## the transition state of the gas-phase ligand exchange Co(CH2CHCH2)(CO)3 + SiH2Cl2 → CoCl(CO)3 + SiH2ClCH2CHCH2, triplet path
ωB97X-D3(BJ) results
imaginary-mode wavenumber (magnitude): 258 1/cm
internuclear distance R(C–Si) of the additional bond between the two reactant fragments: 2.93 Å
Mayer bond order for the additional inter-reactant C-Si bond: 0.12
overall charge on the first reactant's atoms by Hirshfeld (stockholder) partitioning: 0.14 e
spin density summed over the first reactant's atoms: 1.89

## transition state of the gas-phase oxidative addition Ru(C2H5)Cp(CO) + HI → RuH(C2H5)CpI(CO), singlet path
ωB97X-D3(BJ) results
imaginary-mode wavenumber (magnitude): 719 1/cm
overall charge on the first reactant's atoms by Hirshfeld (stockholder) partitioning: -0.17 e

## transition state of the gas-phase reaction SiCl(CH3)3 + cyclo[NHSiH2NHSiH2] → Si(CH3)3(cyclo[NSiH2NHSiH2]) + HCl, singlet path; second reactant: a molecular model of a silazane ring of two Si; surface modeled: silicon nitride
ωB97X-D3(BJ) results
imaginary-mode wavenumber (magnitude): 116 1/cm
overall charge on the first reactant's atoms by Hirshfeld (stockholder) partitioning: -0.27 e

## transition state for the gas-phase silylation reaction Rh(CH2CHCH2)3 + SiH2Cl2 → Rh(CH2CHCH2)2(SiHCl2) + CH3CHCH2, singlet path
ωB97X-D3(BJ) results
imaginary-mode wavenumber (magnitude): 815 1/cm
internuclear distance R(Rh–H) of the additional bond between the two reactant fragments: 1.57 Å
Mayer bond order for the additional inter-reactant Rh-H bond: 0.50
internuclear distance R(C–Si) of the additional bond between the two reactant fragments: 2.84 Å
Mayer bond order for the additional inter-reactant C-Si bond: 0.14
overall charge on the first reactant's atoms by Hirshfeld (stockholder) partitioning: 0.17 e

## transition state of the gas-phase oxygen transfer Ir(acac)(CO)2 + N2O → IrO(acac)(CO)2 + N2, singlet path, step 2 of 2; acac: acetylacetonate
ωB97X-D3(BJ) results
imaginary-mode wavenumber (magnitude): 739 1/cm
internuclear distance R(Ir–N) of the additional bond between the two reactant fragments: 3.70 Å
Mayer bond order for the additional inter-reactant Ir-N bond: 0.13
overall charge on the first reactant's atoms by Hirshfeld (stockholder) partitioning: 0.23 e

## transition state of the gas-phase reaction MoH2Cp2 + Si(OH)(OSiH3)3 → MoHCp2(OH) + SiH(OSiH3)3, singlet path; second reactant: a molecular model of a lone silanol; surface modeled: silica
ωB97X-D3(BJ) results
imaginary-mode wavenumber (magnitude): 364 1/cm
internuclear distance R(Mo–Si) of the additional bond between the two reactant fragments: 3.43 Å
Mayer bond order for the additional inter-reactant Mo-Si bond: 0.12
overall charge on the first reactant's atoms by Hirshfeld (stockholder) partitioning: 0.48 e

## the transition state of the gas-phase ligand exchange Ir(acac)(CO)2 + SiH3N(CH3)2 → Ir(N(CH3)2)(CO)2 + SiH3OC(CH3)(CHC(CH3)(O)), singlet path, step 1 of 2; acac: acetylacetonate
ωB97X-D3(BJ) results
imaginary-mode wavenumber (magnitude): 101 1/cm
overall charge on the first reactant's atoms by Hirshfeld (stockholder) partitioning: 0.02 e

## TaCl5 + H2O2 → Ta(OOH)Cl4 + HCl TS (protolysis, gas phase), singlet path
ωB97X-D3(BJ) results
imaginary-mode wavenumber (magnitude): 544 1/cm
overall charge on the first reactant's atoms by Hirshfeld (stockholder) partitioning: 0.03 e